{"formula": "cinnabar-phase CdTe", "case": "Al replacing Cd (AlCd), 1 in every 12 substituted", "xc": "HSE06", "remark": "doubtful: it includes the strain energy of another functional's geometry", "substitution energy [eV]": 1.2}
{"formula": "SnGe12Si3", "sg": "P3m1", "case": "As substituting for Si (site 2 of 3), 1 in 9", "xc": "SevenNet-l3i5 (machine-learned potential)", "substitution energy [eV]": 0.1}
{"formula": "Ni3 Se4 V1", "sg": "No. 215", "case": "Pt replacing Ni (Pt_Ni), 1 in every 12 substituted", "xc": "BEEF-vdW", "remark": "doubtful: it includes the strain energy of another functional's geometry", "substitution energy [eV]": 0.4}
{"formula": "Al7 As6 P1", "sg": "No. 8", "case": "Si replacing P (SiP), 1 in every 5 substituted", "xc": "PET-OMat-S (machine-learned potential)", "substitution energy [eV]": 2.0}
{"formula": "Cu3SbS4", "sg": "Pmn21", "case": "Cd substituting for Sb, 1 in 4", "xc": "r2SCAN", "substitution energy [eV]": -0.5}
{"formula": "Cu2 Ge1 Hg1 S2 Se2", "sg": "No. 42", "case": "Zn replacing Hg (ZnHg), 1 in every 4 substituted", "xc": "r2SCAN+rVV10", "substitution energy [eV]": -1.2}
{"formula": "TaPtSSe3", "sg": "P3m1", "case": "Cl substituting for Se (site 3 of 3), 1 in 12", "xc": "HSE06+D3(BJ)", "substitution energy [eV]": 0.6}
{"formula": "Ir5 Sn7", "sg": "No. 107", "case": "Al replacing Sn (AlSn) (site 2 of 3), 1 in every 21 substituted", "xc": "r2SCAN", "substitution energy [eV]": -0.7}
{"formula": "rutile VO2", "sg": "P42/mnm", "case": "Rh substituting for V, 1 in 8", "xc": "HSE06", "remark": "doubtful: it includes the strain energy of another functional's geometry", "substitution energy [eV]": 5.2}
{"formula": "Al2 C4 Ta3 Zr3", "sg": "No. 156", "case": "Sn replacing Al (SnAl) (next to 6 Al, 3 Ta and 3 Zr), 1 in every 6 substituted", "xc": "MACE-MPA-0 (machine-learned potential)", "substitution energy [eV]": 0.0}
{"formula": "Ti4Mo2Si5", "sg": "C2/c", "case": "C substituting for Si (next to 4 Mo, 2 Si and 4 Ti), 1 in 20", "xc": "PBEsol", "substitution energy [eV]": 3.4}
{"formula": "Ru6ZnSi5", "sg": "C2/m", "case": "As substituting for Si (site 1 of 3), 1 in 10", "xc": "PET-OMAD-S (machine-learned potential)", "substitution energy [eV]": 1.6}
{"formula": "Al2 Cr1 Cu1", "sg": "No. 123", "case": "Ti replacing Cr (TiCr), 1 in every 8 substituted", "xc": "r2SCAN", "substitution energy [eV]": -0.7}
{"formula": "Hf2Ge", "sg": "I4/mcm", "case": "Mn substituting for Ge, 1 in 8", "xc": "r2SCAN", "remark": "doubtful: it includes the strain energy of another functional's geometry", "substitution energy [eV]": 2.8}
{"formula": "BaTiBi3", "sg": "P63/mmc", "case": "Sr substituting for Ba, 1 in 6", "xc": "BLYP", "remark": "doubtful: it includes the strain energy of another functional's geometry", "substitution energy [eV]": 0.5}
{"formula": "Ti4C2SbP", "sg": "P-6m2", "case": "Pb substituting for Sb, 1 in 4", "xc": "HSE06", "remark": "doubtful: it includes the strain energy of another functional's geometry", "substitution energy [eV]": 0.4}
{"formula": "B2 Cu2 S3 Se1", "sg": "No. 5", "case": "P replacing S (PS) (site 2 of 2), 1 in every 12 substituted", "xc": "PBEsol", "substitution energy [eV]": 1.0}
{"formula": "Fe2Zr3Si4", "sg": "C2/m", "case": "Hf substituting for Zr (13-fold site), 1 in 9", "xc": "PBEsol", "substitution energy [eV]": 0.1}
{"formula": "Al2 Au4 La1 Zn1", "sg": "No. 166", "case": "Sn replacing Zn (SnZn), 1 in every 4 substituted", "xc": "r2SCAN", "remark": "doubtful", "substitution energy [eV]": 1.2}
{"formula": "Al4 Bi2 O9", "sg": "No. 55", "case": "Zr replacing Bi (ZrBi), 1 in every 4 substituted", "xc": "PBEsol", "remark": "doubtful: the cell isn't fully relaxed", "substitution energy [eV]": -3.0}
{"formula": "Mo2 Se2 Te4 W1", "sg": "No. 187", "case": "Bi replacing Te (BiTe) (site 2 of 2), 1 in every 16 substituted", "xc": "TM", "remark": "doubtful: it includes the strain energy of another functional's geometry", "substitution energy [eV]": 1.3}
{"formula": "HfTi2NbN4", "sg": "P4mm", "case": "C substituting for N (next to 1 Hf, 4 Nb and 1 Ti), 1 in 16", "xc": "PET-OMAD-S (machine-learned potential)", "substitution energy [eV]": 0.9}
{"formula": "Mg2Pd5P2", "sg": "P4/mmm", "case": "Au substituting for Pd (14-fold site), 1 in 20", "xc": "MACE-MPA-0 (machine-learned potential)", "substitution energy [eV]": 0.3}
{"formula": "Ba2MgZn3Si4", "sg": "P-4m2", "case": "In substituting for Zn (4-fold site), 1 in 12", "xc": "r2SCAN+SOC", "remark": "doubtful: it includes the strain energy of another functional's geometry", "substitution energy [eV]": -0.3}